{"compound": "vapor-phase ligand metathesis of Rh(CH2CHCH2)3 with AlH(CH3)2 giving RhH(CH2CHCH2)2 and Al(CH2CHCH2)(CH3)2", "method": "r2SCAN-D4//ωB97X-D3(BJ)", "remark": "not checked against measurements", "enthalpy change at 298 K from the separated reactants to the singlet activated complex of step 2 of 2 [kJ mol⁻¹]": -48.0}